Computed values

## amorphous SiO2 with 4.1 OH/nm², reaction [C6H6O3P]* + Ru(tmm)(CO)3 → [C6H6O3P]Ru(tmm)(CO)2* + CO (Ru(tmm)(CO)3 = tricarbonyl(trimethylenemethane)ruthenium) at a full inhibitor layer of phenylphosphonic acid (bound by PhPO3H2 + OH* → PC6H6O3* + H2O; 3.4 per nm²), A = 1.45 nm², P = 10 Pa
transition-state theory on optB88-vdW//r2SCAN+rVV10 results
remark: not checked against measurements; one patch of a glass that a learned potential made; the slab has a lower form; with estimated vibrations
lg(k_des/s⁻¹) for gaseous product desorption, T = 250 °C: 12.9